Calculated properties

trigonal Ge$_{2}$Ga$_{2}$Te$_{5}$ in P$\bar{3}$m1 was studied in PBEsol, where its density of states within about 0.2 eV of the Fermi level equals 0.431 states/eV per atom. Within r2SCAN, L12 AuCu$_{3}$ in Pm$\bar{3}$m is found to have a density of states within about 0.2 eV of the Fermi level of 0.282 states/eV per atom and a mean Fermi velocity of 9.080 10⁵ m/s. Within PBEsol, wurtzite GaSb in P6$_{3}$mc (-3% (10$\bar{1}$0) biaxial strain, out-of-plane dimension fixed) is found to have an energy relative to the unstrained cell of 22.40 meV/atom and a mean in-plane stress, positive in tension of -4.391 GPa. Mn6GaSn in P-6m2 (-1.6% uniaxial strain along [0001]) was studied in MACE-MPA-0 (machine-learned potential), where its energy relative to the unstrained cell equals 1.523 meV/atom and its uniaxial stress, positive in tension equals -2.084 GPa. Ag5AsBr2 in R-3m, no. 166 (at a pressure of 1.5 GPa) was studied in PBEsol, where its lattice constant a equals 4.290 Å, its lattice constant c equals 32.48 Å, its density equals 7.450 g/cm³, its mean distance to the nearest neighbour equals 2.680 Å, its shortest distance from Br to its first shell of neighbours equals 2.862 Å and its longest distance from Br to its first shell of neighbours equals 3.154 Å. Within r2SCAN, tetragonal ZrGeO$_{4}$ in I$\bar{4}$m2 (biaxial ε$_{∥}$ = +1.5%, (110) plane) is found to have an energy relative to the unstrained cell of 3.653 meV/atom and a mean in-plane stress, positive in tension of 3.416 GPa. Within PBE, Co5Ge2Si3 in P4/mmm (+0.5% biaxial strain in the (001) plane) is found to have a volume of 11.6 Å³ per atom. Within PBEsol, willemite-II Si3N4 in I-43d is found to have an energy relative to the P63/m structure of 84.00 meV/atom.